Simulation summary

Within HSE06, a Va_{Si}-Va_{Si} pair in Si-I (charge -1, spin 1/2, about Cs symmetry, nucleus: Si with 3 Si at 2.37 to 2.44 Å, 4.36 Å from the atom with the most spin, mean of 2 alike) (remark: the ground state is unsure; may not be the lowest state of this charge; may be spin-contaminated; not the lowest state that a search found; the isotropic part lacks core polarization) is found to have a weakest principal silicon-29 hyperfine coupling of -91.5 MHz, a ²⁹Si A-tensor principal component of second-largest magnitude of -95.3 MHz and a largest-magnitude principal component of A(²⁹Si) of -106 MHz.